Computed values

a regular As-As bond with added NH near the interface of Al2O3 on As-terminated GaAs(001) (1.0 Å inside the GaAs from interface 1, where its top As-terminated (001) surface meets Al2O3) was studied in r2SCAN (remark: one site in one model; a lower structure may be missing; the passivant doesn't stay bonded at the defect; includes a wider rearrangement of the stack; not checked against measurements), where its ΔE_pass vs. N2 and H2 molecules, Fermi level at the GaAs midgap (exothermic < 0) equals -1.13 eV and its passivation reaction energy (negative if exothermic) from NH3, releasing H2 (Fermi level at mid-gap of GaAs) equals -0.14 eV.
Within HSE06, a Ge dangling bond (backed by two Ge and one Si) with added NH2 near the interface of SiO2 on relaxed Si0.25Ge0.75(001) (0.5 Å from interface 2 on the Si0.25Ge0.75 side) (remark: one site in one model; the site was built around H, so may be tight; a lower structure may be missing; not checked against measurements) is found to have a ΔE_pass vs. N2 and H2 molecules, Fermi level at the Si0.25Ge0.75 midgap (exothermic < 0) of -1.04 eV and a passivation energy E_pass (NH3 in, 1/2 H2 out, negative = exothermic) at midgap Fermi level of Si0.25Ge0.75 of 0.07 eV.
Within HSE06, an O vacancy with added NH near the interface of SiO2 on the polar faces of 4H-SiC (model 3) (0.8 Å into the amorphous SiO2 from interface 1, the Si face (0001) of 4H-SiC against SiO2) (remark: one site in one model; not checked against measurements) is found to have a passivation reaction energy (negative if exothermic) exchanging atoms with N2 molecules and H2 molecules (Fermi level at mid-gap of 4H-SiC) of -1.70 eV and a passivation reaction energy (negative if exothermic) from NH3, releasing H2 (Fermi level at mid-gap of 4H-SiC) of -0.59 eV.
Within HSE06, a Ge dangling bond (backed by three Ge) with added NH2 near the interface of Al2O3 on Ge(001) (0.5 Å into the Ge from interface 2, the lower (001) face of Ge against Al2O3) (remark: one site in one model; the site was built around H, so may be tight; a lower structure may be missing; its depth differs with its charge; not checked against measurements) is found to have a ΔE of passivation with N2 and H2 molecular references at EF = E_midgap(Ge), negative = exothermic of -0.97 eV and an energy of the passivation reaction consuming NH3 and liberating 1/2 H2, for a Fermi level in the middle of the Ge gap (negative values exothermic) of 0.14 eV.